HSE06 hybrid DFT run on aluminium nitride (AlN), Si-Zn pair (Si_Al–Zn_Al), charge +1, spin 1/2, about C1 symmetry, nucleus: N with 3 Al at 1.90 to 1.91 Å and 1 Zn at 2.22 Å, with the most spin finished: net p spin on the atom (in its PAW sphere) = 0.408 electrons